A vacancy of Zn next to interstitial H in InGaZnO4 [P2/m] (with its cations ordered, net spin 1 μB at charge +2 and 0 μB at charge +1) was studied in r²SCAN + one-dimensional multiphonon theory with HSE06 coupling (remark: one charge would lose its carrier to a band; from an extrapolated curve; depends on where the coupling is taken; such values missed their lab check badly, and real capture can be far faster), where its σp (direct multiphonon, 300 K, q = +1) equals 7.7e-24 cm². Within HSE06 + one-dimensional multiphonon theory, a Cr-for-Zr substitution (CrZr) in monoclinic zirconium(IV) oxide [P21/c] (spin magnetic moments of 2 and 3 μB in charge states 0 and -1, respectively) (remark: such values missed their lab check badly, and real capture can be far faster) is found to have an electron-capture cross section of the 0 charge state at 300 K, direct multiphonon process of 4e-24 cm², an electron-capture cross section of the 0 charge state at 450 K, direct multiphonon process of 6.4e-23 cm², a Cn (300 K, direct multiphonon capture, defect charge q = 0 before capture) of 2.7e-17 cm³/s and a thermal activation energy of σn near 300 K, electron capture at q = 0 of 0.15 eV. A Pt-for-Si substitution (PtSi) in zinc-blende Si0.5Ge0.5 (alloy with ordered site occupancy, spin-only moment 2 μ_B at charge state 0, 1 μ_B at charge state -1) was studied in HISS + one-dimensional multiphonon theory with HSE06 coupling (remark: the same atoms are lower as another defect; the spin is unsure; a lower electronic state was found; from an extrapolated curve; other routes probably dominate; such values missed their lab check badly, and real capture can be far faster), where its σp (direct multiphonon, 300 K, q = -1) equals 4.6e-22 cm². Within r²SCAN + one-dimensional multiphonon theory with HSE06 coupling, a N-site vacancy (VN) in orthorhombic disilicon dinitride oxide [Cmc21] (spin magnetic moments of 0 and 1 μB in charge states +1 and 0, respectively) (remark: the same atoms are lower as another defect; depends on where the coupling is taken; such values missed their lab check badly, and real capture can be far faster) is found to have a σp (direct multiphonon, 300 K, q = 0) of 2.1e-18 cm². Within HISS + one-dimensional multiphonon theory with HSE06 coupling, Se on O's site in α-Al2O3 [R-3c] (net spin 1 μB at charge +3 and 0 μB at charge +2, in a metastable form at charge +3) (remark: one charge is never the lowest (negative U); the repulsion is overstated; such values missed their lab check badly, and real capture can be far faster) is found to have a σp (direct multiphonon, 300 K, q = +2) of 7.2e-20 cm². The H-N pair (H_i–N_C) in 4H-carborundum (at the k site of C, total magnetic moment 1 μ_B for q = +1 and 0 μ_B for q = 0) was studied in r²SCAN + one-dimensional multiphonon theory with HSE06 coupling (remark: one charge is never the lowest (negative U); the carrier changes its orbital on the way; other routes probably dominate; such values missed their lab check badly, and real capture can be far faster), where its electron-capture cross section of the +1 charge state at 300 K, direct multiphonon process equals 2.5e-21 cm². A P-for-Ga substitution (PGa) in zinc-blende gallium monoarsenide (spin magnetic moments of 0 and 1 μB in charge states +2 and +1, respectively) was studied in HISS + one-dimensional multiphonon theory with HSE06 coupling (remark: from an extrapolated curve; other routes probably dominate; such values missed their lab check badly, and real capture can be far faster), where its electron-capture cross section of the +2 charge state at 300 K, direct multiphonon process equals 3e-19 cm². Interstitial Co in monoclinic HfO2 [P21/c] (net spin 1 μB at charge +2 and 2 μB at charge +1) was studied in HSE06 + one-dimensional multiphonon theory (remark: a lower electronic state was found; the host also self-traps holes; such values missed their lab check badly, and real capture can be far faster), where its σp (direct multiphonon, 300 K, q = +1) equals 8.9e-24 cm², its σp (direct multiphonon, 450 K, q = +1) equals 2.2e-22 cm², its direct multiphonon hole capture coefficient at 300 K for the defect in charge state +1 equals 5.9e-17 cm³/s and its thermal activation energy of σp near 300 K, hole capture by the defect in charge state +1 equals 0.19 eV. Within DD-r²SCAN + one-dimensional multiphonon theory with HSE06 coupling, a C interstitial defect (C_i) in beta-gallium sesquioxide [C2/m] (spin magnetic moments of 0 and 1 μB in charge states +2 and +1, respectively) (remark: one charge is never the lowest (negative U); from an extrapolated curve; other routes probably dominate; such values missed their lab check badly, and real capture can be far faster) is found to have an electron-capture cross section of the +2 charge state at 300 K, direct multiphonon process of 1.1e-14 cm². Within DD-r²SCAN + one-dimensional multiphonon theory with HSE06 coupling, the vacancy-Si pair (VN–SiGa) in α-gallium mononitride (net magnetization 1 μB (q = +3), 0 μB (q = +2), metastable geometry for q = +3) (remark: one charge is never the lowest (negative U); the pair isn't bound at some charges; the repulsion is overstated; depends on where the coupling is taken; such values missed their lab check badly, and real capture can be far faster) is found to have a σp (direct multiphonon, 300 K, q = +2) of 5e-22 cm². Within HISS + one-dimensional multiphonon theory with HSE06 coupling, Ti on Si's site in diamond cubic Si [Fd-3m] (net spin 0 μB at charge 0 and 1 μB at charge -1) (remark: from an extrapolated curve; other routes probably dominate; such values missed their lab check badly, and real capture can be far faster) is found to have an electron-capture cross section of the 0 charge state at 300 K, direct multiphonon process of 6.7e-23 cm². An Al-for-In substitution (AlIn) in bixbyite diindium trioxide [Ia-3] (6-fold O-coordinated In site, mean distance 2.18 Å, total magnetic moment 1 μB for q = +1 and 0 μB for q = 0, metastable configuration for q = +1) was studied in DD-r²SCAN + one-dimensional multiphonon theory with HSE06 coupling (remark: other routes probably dominate; such values missed their lab check badly, and real capture can be far faster), where its electron-capture cross section of the +1 charge state at 300 K, direct multiphonon process equals 3e-19 cm². Within HSE06 + one-dimensional multiphonon theory, a single vacancy (VGe) in diamond-cubic germanium (spin magnetic moments of 2 and 1 μB in charge states -2 and -3, respectively) (remark: the spin is unsure; from an extrapolated curve; other routes probably dominate; such values missed their lab check badly, and real capture can be far faster) is found to have an electron-capture cross section of the -2 charge state at 300 K, direct multiphonon process of 4.2e-17 cm², an electron-capture cross section of the -2 charge state at 150 K, direct multiphonon process of 7e-18 cm², an electron-capture cross section of the -2 charge state at 450 K, direct multiphonon process of 7.8e-17 cm², a Cn (300 K, direct multiphonon capture, defect charge q = -2 before capture) of 1.1e-09 cm³/s and a thermal activation energy of σn near 300 K, electron capture at q = -2 of 0.05 eV. An Os-for-Si substitution (OsSi) in beta-trisilicon tetranitride (spin magnetic moments of 2 and 1 μB in charge states +2 and +1, respectively) was studied in DD-r²SCAN + one-dimensional multiphonon theory with HSE06 coupling (remark: the spin is unsure; such values missed their lab check badly, and real capture can be far faster), where its σp (direct multiphonon, 300 K, q = +1) equals 6.6e-20 cm². A substitutional technetium impurity at the gallium site in GaP (spin magnetic moments of 1 and 0 μB in charge states +1 and 0, respectively) was studied in DD-r²SCAN + one-dimensional multiphonon theory with HSE06 coupling (remark: other routes probably dominate; such values missed their lab check badly, and real capture can be far faster), where its σp (direct multiphonon, 300 K, q = 0) equals 5.8e-19 cm².